Simulation summary

Ga5MnRh4 (space group P4/mmm, No. 123) by r2SCAN => 3d-projected electron count per Mn site in the occupied bands 5.8, centroid of the occupied Mn 3d PDOS (EF = 0) -2.51 eV, 4d-projected electron count per Rh site in the occupied bands 8.4, centroid of the occupied Rh 4d PDOS (EF = 0) -3.12 eV, 4s-projected electron count per Ga site in the occupied bands 1.0, centroid of the occupied Ga 4s PDOS (EF = 0) -7.98 eV